Formula	Space group	System	Method	Remark	Energy of formation [eV]
CrRu5	Cm	neutral point defect V_{Ru} (site 2 of 5), 36-atom simulation cell, Cr-rich chemical potentials	MACE-MPA-0 (machine-learned potential)	-	2.52
TaNbWSi6	Fmm2	neutral point defect V_{Si} (next to 3 Nb, 5 Si, 1 Ta and 1 W), 27-atom simulation cell, with respect to the elemental phases	r2SCAN	-	3.04
Pb3SnSSe3	Amm2	neutral point defect Se_{i}, 32-atom simulation cell, with respect to the elemental phases	LAK	doubtful: it includes the strain energy of another functional's geometry	2.13
Sr2CaSnTe4	P2/m	neutral point defect V_{Sr} (site 2 of 2), 32-atom simulation cell, with respect to the elemental phases	HSE06	doubtful: it includes the strain energy of another functional's geometry	5.87
CaAg2AlS4	I-42m	neutral point defect V_{Al}, 32-atom simulation cell, with respect to the elemental phases	PBEsol	-	5.08
AuGaTe2	P1	neutral point defect V_{Au} (site 1 of 2), 32-atom simulation cell, with respect to the elemental phases	HSE06+D3(BJ)	doubtful: it includes the strain energy of another functional's geometry	0.97
CrRuFeGe	R3m	neutral point defect Fe_{Cr}, 32-atom simulation cell, with respect to the elemental phases	MACE-MPA-0+D3(BJ) (machine-learned potential)	-	-0.20
Ti2TaGe2	P4/mbm	neutral Ti vacancy, 30-atom cell, from the pure elements	vdW-DF	doubtful: it includes the strain energy of another functional's geometry	2.39
Mn2NiGe	P4/mmm	neutral point defect Mn_{Ge}, 32-atom simulation cell, with respect to the elemental phases	r2SCAN+rVV10	-	0.95
NaBaGaF6	P312	neutral point defect H_{i}, 27-atom simulation cell, with respect to the elemental phases	SevenNet-0 (machine-learned potential)	-	2.23
C15 ScIr2	-	neutral point defect V_{Sc}, 24-atom simulation cell, Ir-rich chemical potentials	LDA	doubtful: it includes the strain energy of another functional's geometry	3.04
Ba5Ag3	Fmmm	neutral Ag vacancy (site 1 of 3), 32-atom cell, Ba-rich	MACE-MPA-0 (machine-learned potential)	-	0.21
TiPtSi	Pnma	neutral point defect Ti_{Si}, 24-atom simulation cell, with respect to the elemental phases	PBEsol	-	2.65
BaSrGe2	Pmc21	neutral Sr vacancy, 32-atom cell, from the pure elements	N12	doubtful: it includes the strain energy of another functional's geometry	1.90
ScInGaN3	P3m1	neutral point defect V_{Sc} (site 1 of 2), 36-atom simulation cell, with respect to the elemental phases	r2SCAN+D3(BJ)	-	10.33
Ba3Zn4Ga2	C2/m	neutral Ga vacancy, 27-atom cell, from the pure elements	r2SCAN	-	1.05
HfIrCoAl	F-43m	neutral point defect Co_{Hf}, 32-atom simulation cell, with respect to the elemental phases	PBEsol	-	2.44
La4Sb3O4	C2	neutral La vacancy (site 2 of 3), 33-atom cell, from the pure elements	PET-MAD-S 1.6 (machine-learned potential)	-	5.39
Al3N2P	I-4m2	neutral point defect V_{P}, 54-atom simulation cell, with respect to the elemental phases	PET-OMAD-S (machine-learned potential)	-	0.69
PtPd4Cu3	Pmma	neutral point defect Pt_{Cu} (site 1 of 3), 32-atom simulation cell, with respect to the elemental phases	PBEsol	-	0.08
ordered Sn0.2Ge0.6Si0.2	Imm2	neutral point defect V_{Si} (site 1 of 2), 30-atom simulation cell, with respect to the elemental phases	HSE06	doubtful: it includes the strain energy of another functional's geometry	3.33
La5Pb3Se	P63/mcm	neutral point defect C_{i}, 36-atom simulation cell, with respect to the elemental phases	r2SCAN+SOC	doubtful: it includes the strain energy of another functional's geometry	1.26
RuPt4Cu2Al	P4/mmm	neutral point defect Ru_{Pt}, 32-atom simulation cell, with respect to the elemental phases	HSE06	doubtful: it includes the strain energy of another functional's geometry	0.83
Cu4In3AlO8	C2/m	neutral In vacancy (site 1 of 2), 32-atom cell, from the pure elements	r2SCAN+D4	doubtful: it includes the strain energy of another functional's geometry	5.75
MgV3O4F4	Pm	neutral point defect v_{O} (site 3 of 4), 24-atom simulation cell, with respect to the elemental phases	PBEsol	-	4.81
Zr2VCN2	P3m1	neutral point defect v_{C}, 24-atom simulation cell, with respect to the elemental phases	SevenNet-0 (machine-learned potential)	-	0.68
Sc4GaC2Sb	P-6m2	neutral point defect V_{Sb}, 32-atom simulation cell, with respect to the elemental phases	PBEsol	-	1.64
CsMnCrF6	P312	neutral point defect Cr_{i}, 27-atom simulation cell, with respect to the elemental phases	r2SCAN	-	2.13
Sr3Pt4Ga7	P-1	neutral Ga vacancy (5-fold site), 28-atom cell, from the pure elements	HSE06	doubtful: it includes the strain energy of another functional's geometry	1.33
Ba2SrCa	F-43m	neutral Ba-on-Ca antisite, 32-atom cell, from the pure elements	r2SCAN+SOC	-	0.10
ordered WVS3.5Se0.5	P3m1	neutral point defect v_{V} (next to 6 S), 36-atom simulation cell, with respect to the elemental phases	r2SCAN+D3(BJ)	-	5.82
Zr4Ru	I4/m	neutral point defect Ru_{Zr}, 25-atom simulation cell, Ru-rich chemical potentials	PBEsol	-	-0.10